rhombohedral tin telluride (R3m, rhombohedral)
functional: r2SCAN+rVV10
rms displacement along one axis at 0 K (Sn): 0.047 Å
rms displacement along one axis at 0 K (Te): 0.042 Å

tetragonal BaIr2P2 (I4/mmm, tetragonal)
functional: r²SCAN
rms displacement along one axis at 0 K (Ba): 0.041 Å
rms displacement along one axis at 0 K (Ir): 0.030 Å
rms displacement along one axis at 0 K (P): 0.046 Å

Ca2MnRhO6 (P21/m)
functional: r2SCAN+U
rms displacement along one axis at 0 K (Ca): 0.047 Å
rms displacement along one axis at 0 K (Mn): 0.035 Å
rms displacement along one axis at 0 K (Rh): 0.029 Å
rms displacement along one axis at 0 K (O): 0.056 Å

monoclinic CaLaCoNbO6 (Pc, monoclinic)
functional: r2SCAN+U
rms displacement along one axis at 0 K (Ca): 0.050 Å
rms displacement along one axis at 0 K (La): 0.035 Å
rms displacement along one axis at 0 K (Co): 0.040 Å
rms displacement along one axis at 0 K (Nb): 0.032 Å
rms displacement along one axis at 0 K (O): 0.058 Å

CaF2-type nickel disilicide
functional: r²SCAN
rms displacement along one axis at 0 K (Ni): 0.039 Å
rms displacement along one axis at 0 K (Si): 0.047 Å

1T-HfS2 (P-3m1)
functional: r2SCAN+rVV10
rms displacement along one axis at 0 K (Hf): 0.034 Å
rms displacement along one axis at 0 K (S): 0.048 Å

tetragonal CaCuMg30O32 (P4/mmm, tetragonal)
functional: r²SCAN
rms displacement along one axis at 0 K (Ca): 0.039 Å
rms displacement along one axis at 0 K (Cu): 0.038 Å
rms displacement along one axis at 0 K (Mg): 0.047 Å
rms displacement along one axis at 0 K (O): 0.051 Å

triclinic CsZnBP2O8 (P-1, triclinic)
functional: r²SCAN
rms displacement along one axis at 0 K (Cs): 0.052 Å
rms displacement along one axis at 0 K (Zn): 0.045 Å
rms displacement along one axis at 0 K (B): 0.053 Å
rms displacement along one axis at 0 K (P): 0.042 Å
rms displacement along one axis at 0 K (O): 0.061 Å